Calculated properties

According to HSE06, Ge2C3 [C2/m, #12] has a formation energy from the elements of 1.01 eV/atom.